Calculated properties

Q: What does r2SCAN+rVV10//rev-vdW-DF2 give for the reaction AlH3(N(CH3)3)* → AlH2(N(CH3)3)* + H* on Al/Ni-terminated NiAl(110) precovered with 1.2 iPr-amd per nm² (1.64 nm² cell, iPr-amd: N,N'-diisopropylacetamidinate) (remark: the same calculation in rev-vdW-DF2 missed its lab check on clean surfaces' barriers)?
A: The activation barrier relative to the adsorbed reactant is 0.13 eV and the transition-state energy referenced to the vapor-phase reactant is -1.80 eV.

Task: estimate the rev-vdW-DF2 result for the reaction CH3NH2* → CH2NH2* + H* on Al-terminated Ni2Al3(10-11) (remark: this method missed its lab check).
Answer: activation barrier relative to the adsorbed reactant 1.36 eV and transition-state energy referenced to the vapor-phase reactant 0.05 eV

Q: What does RPBE//rev-vdW-DF2 give for the reaction HI* → H* + I* on Ru(0001) precovered with 11.8 O per nm² (1.02 nm² cell) (remark: the saddle is mainly another motion than the bond's breaking; the reactant is unbound in this method, so this means little)?
A: The activation barrier relative to the adsorbed reactant is 0.24 eV.

Q: What does rev-vdW-DF2 give for the reaction Al(CH3)2Cl* → Al(CH3)Cl* + CH3* on Al-terminated θ-CuAl2(001) precovered with 8.2 Cl per nm² (1.46 nm² cell) (remark: this method missed its lab check on clean surfaces' barriers; the surface itself rearranges; the layer rearranges into a higher form than its reference, and a lower one may exist; only an estimate, as no saddle converged)?
A: The activation barrier relative to the adsorbed reactant is 1.85 eV and the transition-state energy referenced to the vapor-phase reactant is 1.43 eV.

Task: estimate the r2SCAN+rVV10//rev-vdW-DF2 result for the reaction MoH2Cp2* → MoHCp2* + H* on Mo(110) precovered with 1.7 (Cp) per nm² (lateral cell area: 1.75 nm²) (remark: the same calculation in rev-vdW-DF2 missed its lab check on clean surfaces' barriers; an adsorbate's ring lies on the surface, and has nearly left its metal).
Answer: activation barrier relative to the adsorbed reactant 0.22 eV

Q: What does r2SCAN+rVV10//rev-vdW-DF2 give for the reaction cyclo[CCHCHCHCHCHCHCH]* → CHCHCHCHCHCCHCH* on Al/Cu-terminated η2-CuAl(001) (axes b < c < a) (remark: the same calculation in rev-vdW-DF2 missed its lab check)?
A: The activation barrier relative to the adsorbed reactant is 1.20 eV.

Q: What does r2SCAN+rVV10//rev-vdW-DF2 give for SiIOH* → OH* + SiI* on Si-terminated tetragonal MoSi2(112) (remark: the same calculation in rev-vdW-DF2 missed its lab check)?
A: The activation barrier relative to the adsorbed reactant is 0.46 eV.

Task: estimate the RPBE//rev-vdW-DF2 result for N transfer from adsorbed CH3N to the Ni/Si-terminated NiSi(010) surface (unit cell with b < a < c) to give CH3* and N*.
Answer: activation barrier relative to the adsorbed reactant 1.79 eV

Task: estimate the optB88-vdW//rev-vdW-DF2 result for chd* → cyclo[CH2CHCHCHCHCH]* + H* on the (111) facet of Rh precovered with 7.9 CO per square nanometre (1.01 nm² cell, chd: 1,3-cyclohexadiene) (remark: the same calculation in rev-vdW-DF2 missed its lab check on clean surfaces' barriers).
Answer: activation barrier relative to the adsorbed reactant 0.30 eV and reverse activation barrier from the separately adsorbed products 0.52 eV

Task: estimate the rev-vdW-DF2 result for the dissociation step *SiCl3CH3 → *CH3 + *SiCl3 on the (0001) facet of Ti5Si3 terminated by both Si and Ti (remark: this method missed its lab check; the program warned about an electronic state; only an estimate, as no saddle converged).
Answer: activation barrier relative to the adsorbed reactant 0.22 eV and transition-state energy referenced to the vapor-phase reactant -0.82 eV

Task: estimate the r2SCAN+rVV10//rev-vdW-DF2 result for SiH4* → SiH3* + H* on Ir(211) precovered with 1.6 hfac nm⁻² (1.82 nm² cell, hfac: hexafluoroacetylacetonate) (remark: the same calculation in rev-vdW-DF2 missed its lab check on clean surfaces' barriers; it may split as it lands; the saddle is mainly another motion than the bond's breaking; a reactant or product has no intact minimum).
Answer: activation barrier relative to the adsorbed reactant 0.07 eV

Q: What does rev-vdW-DF2 give for SiH2Cl2(ads) → SiHCl2(ads) + H(ads) on Si-terminated CoSi2(111) at an EtCp precoverage of 3.4 nm⁻² (lateral cell area: 1.49 nm²) (remark: this method missed its lab check on clean surfaces' barriers; the layer has a lower arrangement that the search missed; the barrier may be too high, as the path starts above the reactants' lowest state; DFT didn't follow the whole path)?
A: The activation barrier relative to the adsorbed reactant is 1.01 eV and the transition-state energy referenced to the vapor-phase reactant is 0.62 eV.

Q: What does r2SCAN+rVV10//rev-vdW-DF2 give for the reaction Si2H6* → 2 SiH3* on Ni-terminated δ-Ni2Si(100) (axes b < a < c) precovered with 2.9 CH2CHCH2 per nm² (lateral cell area: 1.05 nm²) (remark: the same calculation in rev-vdW-DF2 missed its lab check on clean surfaces' barriers; the layer rearranges into a higher form than its reference, and a lower one may exist; it may split as it lands; only an estimate, as no saddle converged)?
A: The activation barrier relative to the adsorbed reactant is 0.78 eV.

Task: estimate the rev-vdW-DF2 result for the reaction Ta(NH3)Cp2* → Ta(NH3)(Cp)* + (Cp)* on N-terminated ε-TaN(10-11) (remark: this method missed its lab check; a much lower path may exist; an earlier saddle may be higher; only an estimate, as no saddle converged).
Answer: activation barrier relative to the adsorbed reactant 1.23 eV

Task: estimate the r2SCAN+rVV10//rev-vdW-DF2 result for the elementary step RuO* → Ru* + O* on the (110) surface of RuAl with mixed Al/Ru termination (remark: the same calculation in rev-vdW-DF2 missed its lab check; the slab's lower magnetic state isn't used).
Answer: activation barrier relative to the adsorbed reactant 0.19 eV

Task: estimate the r2SCAN+rVV10//rev-vdW-DF2 result for the reaction Hf(cyclo[CCHCHCHCH])(NH)Cl* → Hf(cyclo[CCHCHCHCH])(NH)* + Cl* on Hf/N-terminated HfN(100) (remark: the same calculation in rev-vdW-DF2 missed its lab check).
Answer: activation barrier relative to the adsorbed reactant 0.87 eV